| Compound | Space group | Case | Functional | Result |
|---|---|---|---|---|
| β-LiAl | Fd-3m | +2% biaxial strain in the (111) plane, other dimensions held | GGA-PBEsol | mean nearest-neighbour (NN) spacing 2.734 Å; minimum first-shell coordination distance d_min of Al 2.739 Å; longest Al bond length in the first coordination shell 2.785 Å |
| AgAl | P6_3/mmc, #194 | using the CoAl cell parameters | GGA-PBEsol | mean nearest-neighbour (NN) spacing 2.461 Å; mean Ag-site bond distance (CN = 12) 2.571 Å |